First-principles data

PBEsol run on Ge₂IrPt (P2₁/m, No. 11), (001)-oriented surface, slab thickness = 6.2 Å finished: surface energy per unit area = 1.52 J m⁻²